DFT results

## Ru(0001)-p(2×2)-O (θ = 1/4, hcp sites), I atom (bonded to Si, and to Ru of the surface; one of 3 alike) of intact adsorbed SiI4, surface coverage 0.99 nm⁻²
r2SCAN on r2SCAN+rVV10 geometries results
remark: at best metastable, as a reacted form is lower
Bader effective charge of iodine in the ground state: -0.27 e
I Bader charge (core-hole state, incl. hole charge): 0.08 e
number of electrons gained by the adsorbate on core-hole formation from Bader analysis, which overestimates the charge transfer: 0.80

## bare Ge(100), with buckled dimers (p(2×2)), I atom (bonded to Ge of the surface) of reacted HI (split into I (on Ge) and H (on Ge)), coverage 0.78 per nm²
r2SCAN on r2SCAN+rVV10 geometries results
remark: other products may be lower
Bader effective charge of iodine in the ground state: -0.37 e
I Bader charge (core-hole state, incl. hole charge): 0.18 e
number of electrons gained by the adsorbate on core-hole formation from Bader analysis, which overestimates the charge transfer: 0.46

## bare β-Si3N4(0001), I atom (bonded to Si, and to Si of the surface; one of 2 alike) of intact adsorbed SiH2I2, coverage 0.67 per nm²
r2SCAN on r2SCAN+rVV10 geometries results
remark: the surface is metastable, as it has a lower form; at best metastable, as a reacted form is lower
Bader effective charge of iodine in the ground state: -0.38 e
I Bader charge (core-hole state, incl. hole charge): 0.10 e
number of electrons gained by the adsorbate on core-hole formation from Bader analysis, which overestimates the charge transfer: 0.29

## iridium monosilicide in Pnma, interstitial iodine diffusion, resting state I_Si plus kicked-out Si, rate-limiting saddle of three-dimensional migration, CN = 4 Ir + 4 Si, off-lattice host Ir and Si
r²SCAN results
Bader charge on I: 0.29 e
volume of the I atom's Bader basin: 19.4 Å³